Computed values

According to DD-r²SCAN, In on Si's site next to a vacancy of Si in diamond cubic Si (Fd-3m) (net spin 2 μB at charge -1 and 1 μB at charge -2) (remark: it has rearranged away from the named sites; the spin is unsure) has a (−1/−2) defect level above the top of the valence band of 1.12 eV and a (−1/−2) defect level below the bottom of the conduction band of 0.03 eV.